Crystal  Space group  System  Functional  Remark  Result
cubic NbN (niobium(III) nitride)  Fm-3m  tensile axis ∥ [111], all other σ_ij = 0  RPBE  in r2SCAN the structure is unstable, or nearly so, even before it's strained  true tensile stress (at 1% tensile strain) 1.74 GPa; true tensile stress (at 2.5% tensile strain) 4.56 GPa; true tensile stress (at 5% tensile strain) 9.63 GPa; true tensile stress (at 7.5% tensile strain) 13.9 GPa; true tensile stress (at 10% tensile strain) 17.4 GPa; true tensile stress (at 12.5% tensile strain) 19.4 GPa
SiH2 adsorbed on Ru(0001)  -  -  r2SCAN+rVV10//rev-vdW-DF2  the same calculation in rev-vdW-DF2 missed its lab check  formation energy (against SiH4(g) and H2(g)) -2.38 eV
Si_ad on Si-terminated C54-TiSi2(111)  -  ideal cut, with a the shortest axis and c the longest  r2SCAN  this method missed its lab check on pure metals' adatoms; another, rearranged cut of this plane is lower; the path runs obliquely to this direction  migration barrier (along [-110]) 0.70 eV; activation energy of diffusion, formation plus migration (along [-110], stoichiometric crystal at 300 °C) 1.05 eV; migration barrier counted from the lowest metastable state on its path (along [-110]) 0.46 eV; migration barrier (across [-110]) 0.70 eV; activation energy of diffusion, formation plus migration (across [-110], stoichiometric crystal at 300 °C) 1.05 eV; migration barrier counted from the lowest metastable state on its path (across [-110]) 0.46 eV
(111) surface of germanium with every outermost atom terminated by a single hydrogen atom  -  etch step (*Ge)GeF3 + HF(g) → *GeH + GeF4(g) (HF breaking the last Ge-Ge back bond; once the site has reacted with 2 HF), periodic slab with a lateral area of 1.25 nm²  HSE06-D3(BJ)//r2SCAN+rVV10  not checked against measurements; may include the relief of strain in an etched pit; other bonds change too  reaction energy (from the separated reactants to the adsorbed products, before desorption) 1.07 eV
thermal ALD of RuAl on Al-terminated RuAl(100) from Ru(acac)3, then Al(CH3)3, then H2  -  doses: 10 Pa for 2 s then 100 Pa for 10 s then 100 Pa for 10 s, with 5 s purges, acac: acetylacetonate  a mean-field microkinetic model on rev-vdW-DF2 (worse than guessing on published processes)  this model missed its lab check; the model has no sink for the precursor's carbon, so any that stays limits growth; saturation is unsure, as dense layers rebuild the surface; no growth of RuAl, with solid C favoured; that may be false, as this functional puts deposition too far uphill  net Al growth per cycle (100 °C) 0.00 atoms/nm²; net Ru growth per cycle (100 °C) 0.00 atoms/nm²; net Al growth per cycle (200 °C) 0.00 atoms/nm²; net Ru growth per cycle (200 °C) 0.00 atoms/nm²
M-phase (P21/c) HfO2 (010) film with 6 layers of metal ions and vacuum on both sides  -  1 × (2 N replacing 3 O) per surface in a 26 Å² cell  HSE06 on r2SCAN+rVV10 geometries  not checked against measurements  surface energy (mean of both faces, relative to the crystal and free NH3 and H2O at 0 K) 4.83 J/m²; energy relative to the bulk monoclinic (P21/c) phase and free NH3 and H2O at 0 K 1325.1 meV per cation; energy change from the bare film (per 3 O replaced by 2 N, taking up NH3 and giving off H2O, negative if favorable) 5.597 eV; magnitude of the difference between its faces' vacuum levels 0.00 eV; change in ionisation energy from the bare film (from the bulk band edge, mean of both faces) 0.00 eV
Al substituting for Hf paired with an O vacancy at the 180° domain wall on (010) in polar orthorhombic (Pca2₁) HfO2  -  sign change of the tetragonal order parameter at a locally Pbca wall, polar sheets in register, charge +1 defect at (x, y, z) = (0, 0, 0) and (0.25, -0.25, 0.25) of the nonpolar parent cell, 3-fold O site, one such defect every 53 Å² of wall  r2SCAN on r2SCAN+rVV10 geometries  not checked against measurements; uncorrected for its images' field, which can attract the wall  binding energy to the wall (positive if they attract) -0.004 eV; size of its energy difference between the two domains 0.001 eV
the gas-phase dissociative ionization e⁻ + SeI4 → SeI3⁺ + I + 2 e⁻  -  -  PBE0-D3(BJ)//ωB97X-D3(BJ)  not checked against measurements  thermochemical threshold energy at 0 K 8.32 eV
Si(100)-(2×1), with one NH2 and one H on each dimer, and every NH2 on the same side of the row  -  band of the antisymmetric Hf-Cl stretch of Cl bonded to Hf (mixed with the motion of the slab's own bonds; one mode per cell) at the reacting site after the step N-H* + HfCl4 → N-HfCl3* + HCl, 1.2 nm² cell  rev-vdW-DF2  the product may have lower forms; less sure, as it couples to atoms that were held  harmonic wavenumber 322 cm-1
gaseous Ni(MeCp)2  -  name: bis(methylcyclopentadienyl)nickel  B2GP-PLYP-D3(BJ)//ωB97X-D3(BJ)  not checked against measurements  adiabatic electron affinity 1.15 eV
a-SiO2 slab with 4.1 surface OH per nm²  -  reaction [C7H17NO2Si]H* + MoCl5 → [C7H17NO2Si]MoCl4* + HCl at a full inhibitor layer of (3-aminopropyl)triethoxysilane (bound by APTES + H* → SiC7H18NO2* + C2H6O; 1.4 per nm²), 10 Pa gas pressure, 1.45 nm² cell  transition-state theory on rev-vdW-DF2//r2SCAN+rVV10  not checked against measurements; an unconfirmed saddle; one patch of a glass that a learned potential made; the separated products may be too high; the slab has a lower form; with estimated vibrations  log10 of the net rate per site in s⁻¹, ignoring competing reactions (250 °C) 1.6; log10 of the net rate per site in s⁻¹, ignoring competing reactions (400 °C) 1.2; log10 of the net rate per site in s⁻¹, ignoring competing reactions (550 °C) 1.0
second intermediate in the aqueous cleavage of the Si-Si bond of SiH(SiH3)2-SiH3 (a cluster model of silicon) by OH⁻ with N(CH3)4⁺  -  3 further explicit waters, etchant at 1 mol/L, its parts already together, associative path; at this point: with the bond broken and a new group on the center  B3LYP-D4/C-PCM  -  Si-Si distance (bond to the leaving group) 4.103 Å; Si-O distance (new bond) 1.670 Å; angle between the new bond and the bond to the leaving group 46 degrees
MeSH adsorbed on bare Cu2O(111)  -  coverage 0.81 per nm², intact  rev-vdW-DF2//r2SCAN+rVV10  not checked against measurements  adsorption energy (negative if bound) -1.41 eV
polar orthorhombic (Pca21) HfO2 with Al on 6.25% of the cation sites and compensating vacancies on 1.56% of the O sites, with the dopants filling adjacent cation planes in turn, normal to the polar phase's c axis  -  stress-free, Hf30Al2O63 cell  r2SCAN+rVV10  not checked against measurements  mean optical permittivity 4.62
a-Al2O3 slab with 7.2 surface OH per nm²  -  reaction [C2H3O2]* + AlMe3 → Me* + [C2H3O2]AlMe2* (AlMe3 = trimethylaluminium) at a full inhibitor layer of acetic acid (bound by AcOH + OH* → C2H3O2* + H2O; 5.4 per nm²), lateral cell area: 1.11 nm²  rev-vdW-DF2//r2SCAN+rVV10  not checked against measurements; from a constrained structure, not a true saddle; one patch of a glass that a learned potential made; the reference layer relaxed to a lower form; the slab has a lower form  transition-state energy (relative to the separated reactants) 1.00 eV; activation barrier (from the adsorbed state) 2.13 eV
protonolysis reaction RhCl(PF3)2(g) + HCOOH(g) → Rh(HCOO)(PF3)2(g) + HCl(g)  -  -  CCSD(T)//ωB97X-D3(BJ)  the same calculation in ωB97M-V missed its lab check on transition metals' reaction enthalpies  reaction enthalpy at 298 K -29.5 kJ/mol